DFT results

Formula, Symmetry, Case, Method, Remark, Result
β-Si₃N₄, -, "Mn_Si, charge 0, spin 3/2, about Cs symmetry, nucleus: Mn with 4 N at 1.80 to 1.85 Å, part of the defect and with the most spin", PBEsol on HSE06 geometries, "transition-metal guests' couplings missed their lab check; the orbital term is left out, and may be large", isotropic ⁵⁵Mn HFC a_iso -84.0 MHz; ⁵⁵Mn anisotropic hyperfine coupling b (A∥ = a + 2b) -34.8 MHz
wurtzite AlN, P63mc, "P on Al's site, charge -3, spin 1/2, about C1 symmetry, nucleus: Al with 4 N at 1.82 to 1.89 Å, 3.13 Å from the atom with the most spin", PBEsol on HSE06 geometries, this charge is never the stable one, e²qQ/h of ²⁷Al -3.53 MHz; local spin population from Voronoi analysis 0.010 electrons
the reaction SiF4* → SiF3* + F* on Si-terminated Mo3Si(110), -, -, r2SCAN+rVV10//rev-vdW-DF2, not checked against measurements, reaction energy at infinite separation of the adsorbed species -0.26 eV
amorphous ternary oxide containing indium and zinc in a mole ratio of 1 to 3, -, "O atom (bonded to 4 Zn at 1.91 to 2.00 Å), defect-free quenched configuration #2", r2SCAN with semicore states, such values missed their lab check; a learned potential made the glass, ¹⁷O quadrupolar coupling constant C_Q -1.21 MHz
the aqueous equilibrium [Cu(H2O)4]⁺ + C5H7NO4²⁻ ⇌ [Cu(C5H7NO4)(H2O)]⁻ + 3 H2O, -, "ligand, in any protonation state: L-glutamate", DLPNO-CCSD(T)/CBS//B3LYP-D4 plus ωB97M-V/SMD solvation with no outer waters, the same calculation in ωB97M-V/SMD missed its lab check; the method's mean absolute error on like measurements is 9.5 log units, decadic logarithm of the complexation constant at 25 °C 15.7
"Ru(0001)-p(2×2)-O (θ = 1/4, hcp sites)", -, "I atom (in HISi; bonded to Si, and to Ru of the surface) of reacted SiH2I2 (split into HISi (on O and Ru), H (on Ru) and I (on Ru)), 0.99 nm⁻² coverage", PBEsol ΔSCF on r2SCAN+rVV10 geometries, "its lab check passed, but had no case like this; other products may be lower", "I 3d5/2 core-level binding energy (CLBE, Fermi-level reference, aligned to one measured peak) 619.45 eV"
an isolated pair of neutral Be and Ru atoms, -, "lowest electronic state found, relative to the separate atoms", scalar-relativistic ωB97M-V, not checked against measurements, pair potential V(r) at r = 0.125 Å 8158.0 eV; pair potential V(r) at r = 0.15 Å 5899.5 eV; pair potential V(r) at r = 0.2 Å 3461.0 eV; pair potential V(r) at r = 0.25 Å 2244.5 eV; pair potential V(r) at r = 0.3 Å 1509.9 eV; pair potential V(r) at r = 0.35 Å 1034.5 eV
wurtzite CdSe, No. 186, "Cl_Se, using elemental reference phases for the atomic chemical potentials", r2SCAN+rVV10 with HSE06 band edges, not checked against measurements, formation energy with the Fermi level at midgap -0.85 eV; ground-state defect charge for E_F − E_V = E_g/2 1 e
amorphous indium gallium zinc oxide with an atomic ratio of In:Ga:Zn = 2:1:3, -, "O atom (bonded to 3 In and 1 Zn; 3.76 Å from the defect) at interstitial H (charge -1; as a hydroxyl; nearest metals Zn at 2.5 Å, Zn at 2.5 Å, Zn at 2.6 Å, In at 2.7 Å and In at 2.7 Å)", DFT (r2SCAN), "such values missed their lab check; a learned potential made the glass; metals trap two of the electrons, and in HSE06 such forms are almost never as stable as charge +1; includes a lasting rearrangement of the glass; the sign means little, as η is near 1", ¹⁷O quadrupolar coupling constant C_Q -2.60 MHz; EFG asymmetry parameter η 0.90
the gas-phase dissociative electron attachment e⁻ + GaHMeCl → GaMeCl⁻ + H, -, -, r2SCAN-D4//ωB97X-D3(BJ), not checked against measurements, thermodynamic threshold energy at 0 K 1.45 eV
oxygen atom at a regular site near the amorphous HfO₂/amorphous InGaZn₄O₇ interface, -, "0.2 Å into the amorphous HfO2 from interface 1, total charge +1, reaction: O-H → H on another O, sought towards the channel's middle", HISS + transition-state theory with a kT/h prefactor, one path at one site in one model; not checked against measurements, base-10 logarithm of the zero-point-corrected forward rate in s⁻¹ at 125 °C 8.0; base-10 logarithm of the zero-point-corrected forward rate in s⁻¹ at 400 °C 10.2; common logarithm of the zero-point-corrected back-reaction rate in s⁻¹ at 125 °C 9.3; common logarithm of the zero-point-corrected back-reaction rate in s⁻¹ at 400 °C 11.0
gas-phase bond fission of SnF₄ yielding SnF₃ + F, -, -, B2GP-PLYP-D3(BJ)//ωB97X-D3(BJ), not checked against measurements, BDE at 0 K 4.50 eV